Simulation summary

Calculations on the gas-phase dissociative ionization e⁻ + GaCl(OiPr) → Ga(OiPr)⁺ + Cl + 2 e⁻ with r²SCAN-D4//ωB97X-D3(BJ) (remark: not checked against measurements) yield a reaction threshold energy from thermochemistry at 0 K of 11.01 eV.

Calculations on the reaction MoO2Cl2* + Si* → MoO2Cl* + SiCl* on tetragonal MoSi2(110) with non-spin-polarized r²SCAN+rVV10//rev-vdW-DF2 (remark: the same calculation in rev-vdW-DF2 missed its lab check; these minima needn't be the lowest) yield a forward activation energy from the local minimum immediately preceding the transition state of 0.272 eV and an E_TS − E(local minimum just after the TS) of 0.025 eV.

With r²SCAN+rVV10, we obtain for an S atom (bonded to H and C, and to 2 Mo of the surface) of intact adsorbed EtSH on pristine molybdenum (110) substrate (coverage 0.89 × 10¹⁴ cm⁻²) (remark: at best metastable, as a reacted form is lower) an interatomic distance between bonded S and H atoms of 1.36 Å, an interatomic distance between bonded S and C atoms of 1.84 Å, a S(adsorbate)-Mo(surface) bond distance of 2.43 Å and a height above the topmost non-hydrogen atom of the adsorbate-free surface of 2.0 Å.

Calculations on β-dimolybdenum nitride with HSE06 (remark: not checked against measurements; the lattice has imaginary phonons at 295 K in one or more functionals) yield a spin-summed Fermi surface area of 36.1 Å⁻², a v_F (Fermi-surface average) of 5.55 ×10⁵ m/s and a g(E_F), electronic density of states per atom at the Fermi level of 0.531 states/(eV atom).

Calculations on gaseous Hf(SiH3)(OMe)3 (name: trimethoxo(silyl)hafnium) with binary-encounter-Bethe (BEB) theory on Hartree-Fock orbitals with an ωB97M-V threshold (remark: not checked against measurements; Hartree-Fock's electronic state may differ from DFT's) yield a maximum total electron ionization cross section σ_max of 20.9 Å² and an E(σ_max) for electron-impact ionization of 78 eV.

Calculations on O on N's site in a stack of monoclinic HfO2(001) between TaN(001) electrodes (in the electrode's outer plane at interface 1, at a site bonded to 5 Ta, 7.5×10¹³ per cm²) with r2SCAN (remark: one site in one model; unstable Bader basins) yield a Q_Bader(O) of -1.37 e.

With B2GP-PLYP-D3(BJ)//ωB97X-D3(BJ), we obtain for the gas-phase ion-pair formation e⁻ + Co(acac) → Co⁺ + acac⁻ + e⁻ (acac: acetylacetonato) (remark: not checked against measurements; spin-contaminated; an electronic state is unsure) a reaction threshold energy from thermochemistry at 0 K of 7.88 eV.

Calculations on a Ga vacancy (V_Ga) in beta-gallium(III) oxide (charge -2, spin 1/2, on the Ga site with 4 O at a mean 1.84 Å, about Cs symmetry, nucleus: Ga with 4 O at 1.83 to 1.87 Å, 4.29 Å from the atom with the most spin) with DD-PBE0 on HSE06 geometries (remark: the state is in doubt) yield a ⁶⁹Ga quadrupole coupling constant of 15.5 MHz and a site spin magnetisation (Voronoi-cell integration) of 0.000 electrons.